Calculated properties

Calculations on YAgSe2 (No. 12) with r2SCAN meta-GGA (remark: doubtful) yield an effective mass of electrons of 0.83 m_0.
Calculations on BeHgGe2P4 (No. 82) with r2SCAN meta-GGA (remark: doubtful) yield an effective mass of electrons of 0.28 m_0.
Calculations on In4AlSb5 (No. 160) with HSE06 hybrid DFT yield an effective mass of electrons of 0.03 m_0.
Calculations on Al3GaP2Sb2 (No. 6) with TM (remark: doubtful) yield an effective mass of electrons of 0.39 m_0.